First-principles data

The (001) surface of K2PdF4 [I4/mmm] (12.8 Å film) was studied in revPBE (remark: doubtful), where its DOS near EF (about ±0.2 eV) equals 0.264 states/eV per atom. The (11-20) surface of WC-type VN [P-6m2] (6.8 Å film) was studied in DFT-LDA, where its DOS near EF (about ±0.2 eV) equals 0.650 states/eV per atom. the (11-20) PtFe surface [R-3m] (9.4 Å thick) was studied in revPBE, where its DOS near EF (about ±0.2 eV) equals 0.870 states/eV per atom, its spin polarisation of the electronic states near the Fermi level equals -53.20 % and its highest spin moment of any atom equals 3.065 μ_B. Within DFT-LDA, the (001) B20 MnSi surface (8.9 Å thick) is found to have a DOS near EF (about ±0.2 eV) of 0.740 states/eV per atom, a spin polarisation of the electronic states near the Fermi level of -24.27 % and a highest spin moment of any atom of 2.506 μ_B. Within DFT (PBE), a thin (11-20)-oriented layer of InScN2 (~8 Å thick ({110} of the parent cubic lattice), outermost N replaced by Sb) is found to have a DOS near EF (about ±0.2 eV) of 0.334 states/eV per atom. The (110) surface of L10 FeNi [P4/mmm] (7.0 Å film) was studied in DFT (PBEsol), where its DOS near EF (about ±0.2 eV) equals 1.056 states/eV per atom, its spin polarisation of the electronic states near the Fermi level equals -64.73 % and its highest spin moment of any atom equals 2.884 μ_B. Within DFT-LDA, the (10-10) CrTiP surface [P-62m] (22.2 Å thick) (remark: doubtful) is found to have a DOS near EF (about ±0.2 eV) of 0.670 states/eV per atom. AuCu3-type Sn3Y [Pm-3m] was studied in WC (remark: doubtful), where its DOS near EF (about ±0.2 eV) equals 0.504 states/eV per atom and its average Fermi velocity equals 6.955 10⁵ m/s. the (100) Ga3Zr surface [I4/mmm] (3.9 Å thick) was studied in r2SCAN meta-GGA (remark: doubtful), where its DOS near EF (about ±0.2 eV) equals 0.541 states/eV per atom. Within r2SCAN meta-GGA, the (110) AlCuCoTi surface [Pmm2] (8.7 Å thick) is found to have a DOS near EF (about ±0.2 eV) of 0.925 states/eV per atom. the (10-10) CrGeTe2 surface [P-3m1] (7.2 Å thick) was studied in DFT (PBE), where its DOS near EF (about ±0.2 eV) equals 0.315 states/eV per atom, its spin polarisation of the electronic states near the Fermi level equals 68.34 % and its highest spin moment of any atom equals 3.583 μ_B. the (10-10) MoTiN2 surface [P-3m1] (4.9 Å thick) was studied in DFT (PBE), where its DOS near EF (about ±0.2 eV) equals 0.525 states/eV per atom. Ni3Pd2Co [Amm2] was studied in r2SCAN meta-GGA, where its DOS near EF (about ±0.2 eV) equals 1.009 states/eV per atom, its spin polarisation of the electronic states near the Fermi level equals -69.36 % and its highest spin moment of any atom equals 2.171 μ_B. Within DFT (PBE), SnPdNiAu [P3m1] is found to have a DOS near EF (about ±0.2 eV) of 0.500 states/eV per atom and an average Fermi velocity of 4.850 10⁵ m/s. orthorhombic PtSi was studied in r2SCAN meta-GGA, where its DOS near EF (about ±0.2 eV) equals 0.228 states/eV per atom. Within DFT-LDA, the (11-20) surface of Ti4InC2Sb [P-6m2] (6.4 Å film) is found to have a DOS near EF (about ±0.2 eV) of 0.632 states/eV per atom.